GGA-PBEsol gives La10ZnAgPb6 [P-31m] a cell volume per atom of 31 Å³ per atom.

r²SCAN gives CaMgInZn4 [I-4m2] a cell volume per atom of 19 Å³ per atom.

LDA predicts that tetragonal U2Pt2In [P42/mnm, tetragonal] has a density of states within about 0.4 eV of the Fermi energy of 2.244 states/eV per atom, a spin polarization near the Fermi level of 41.37 % and a maximum local spin moment of 1.408 μ_B.

GAM predicts that the (110) facet of tetragonal CoPt8 [I4/mmm, tetragonal] (t_film = 17.5 Å) has a density of states within about 0.2 eV of the Fermi energy of 1.317 states/eV per atom, a spin polarization near the Fermi level of -40.02 % and a maximum local spin moment of 2.255 μ_B.

SCAN+rVV10 predicts that tetragonal BaSr2CaO4 [P4/mmm, tetragonal] has a reciprocal of the direction-averaged inverse hole effective mass of 0.840 m₀.

r²SCAN gives tetragonal MgPdAu6 [I4/mmm, tetragonal] an a-axis lattice constant of 4.038 Å, a lattice parameter c of 16.71 Å, a crystallographic density D_x of 15.99 g/cc, a mean NN distance of 2.850 Å and a shortest interatomic contact of 2.847 Å.

HSE06 gives the (001) facet of monoclinic AgPbAsS3 [P21/c, monoclinic] (t_film = 10.9 Å) a surface energy of 0.2 J/m^2.

PBEsol+DMFT predicts that tetragonal Co9Se8 [I4/mmm, tetragonal] has a maximum dynamically screened moment of a d shell in the paramagnetic state of 0.174 μ_B and a max. instantaneous d moment of 1.459 μ_B.

r²SCAN+SOC gives Va_Sc^0 (site 2 of 2) in monoclinic Sc6ZnSe5 [C2/m, monoclinic] (calculated in a cell of 36 atoms) a density of states within about 0.4 eV of the Fermi energy of 0.393 states/eV per atom.

GGA-PBEsol predicts that a neutral Ag interstitial in Rb2PdAgF6 [I4/mmm] (30-atom cell) has a largest displacement of a host atom of 1.340 Å.

MACE-MPA-0 (machine-learned potential) predicts that Ti3CoZn2 [P4/mmm] has an elastic stiffness constant C44 of 32.01 GPa, a ν_H of 0.377, a longitudinal acoustic velocity (polycrystalline average) of 5.184 km s⁻¹, an aggregate shear-wave velocity V_S of 2.302 km s⁻¹ and an elastic-constant Debye temperature T_D of 315.3 K.

r²SCAN gives Ga_Mo^0 in tetragonal MoNi9Ga2 [P4/mmm, tetragonal] (48-atom host supercell, chemical potentials taken from the elemental phases) an E_form of -1.1 eV.

WC predicts that orthorhombic Ta4Re2MoIr [Pmmm, orthorhombic] has a density of states within about 0.4 eV of the Fermi energy of 0.511 states/eV per atom.

HISS predicts that monoclinic MgCd4Se2Te3 [Cm, monoclinic] has an electron effective mass of 0.14 m₀.

r²SCAN+D3(BJ)-ATM gives Va_Te^0 in monoclinic Y4N2STe2 [C2/m, monoclinic] (calculated in a cell of 27 atoms) (remark: doubtful: the moment doesn't fit the electron count, so bands are partly filled on this k-mesh) a M_tot per cell of 0.667 μ_B and a maximum local spin moment of 0.032 μ_B.

r²SCAN predicts that Mo substituting for Cr (site 2 of 2) in Cr4AuGeC2 [P-6m2] (1 in 16) (remark: doubtful: the cells may be in different spin or electronic states, so their differences needn't come from the stated change) has a density of states within about 0.4 eV of the Fermi energy of 0.579 states/eV per atom and a M_tot per cell of 10.23 μ_B.

r²SCAN gives Va_N^0 in hexagonal Ta2CN [P-6m2, hexagonal] (calculated in a cell of 36 atoms) a mean outward NN displacement Δr around the defect of 0.035 Å and a largest displacement of a host atom of 0.038 Å.

PBEsol+SOC gives CrPd5P [P4/mmm] a density of states within about 0.4 eV of the Fermi energy of 0.718 states/eV per atom, a maximum local spin moment of 3.200 μ_B and a largest magnitude of the atomic orbital moment μ_L of 0.021 μ_B.

HSE06 gives a neutral N interstitial in Ba3LaO4 [C2/m] (32-atom cell) a density of states within about 0.4 eV of the Fermi energy of 0.114 states/eV per atom.

LDA predicts that a neutral Mg-on-Y antisite in D019 Mg3Y [P63/mmc] (24-atom cell) has a density of states within about 0.4 eV of the Fermi energy of 0.743 states/eV per atom.

LDA predicts that a two-dimensional crystal of MnAsSe4 has an E_vac − E_F of 5.6 eV.

HSE06 gives the (100) facet of monoclinic Mg2HfO4 [C2/m, monoclinic] (t_film = 15.8 Å) a calculated E_g^dir of 5.636 eV.

HSE06 predicts that the (10-10) facet of trigonal Mg3RhAg2 [P-3m1, trigonal] (t_film = 11.8 Å) has a density of states within about 0.2 eV of the Fermi energy of 0.307 states/eV per atom.

LDA gives tetragonal Al2SiS [I-42d, tetragonal] a calculated largest E_g near the Fermi energy of 1.003 eV and a calculated energy of the lowest unoccupied state relative to the highest occupied state of 1.003 eV.